compound; space group; theory; result
double perovskite Ba2LuNbO6; -; DD-r²SCANH with spin-orbit coupling; computed band gap 5.33 eV
Y2Co2Al; Immm; r²SCAN+DMFT at 600 K with a fixed double counting; relative DMFT spectral weight of the magnetic ions at the poorer gap edge (taken as 0 for no gap or a gap set by a wide band) 0.00 %